Computed values

Formula  Space group  System  Functional  Remark  Mean Fermi velocity [10⁵ m/s]
AgHg3  Pmm2  in the unit cell of Au3Ag  HISS  doubtful  12.69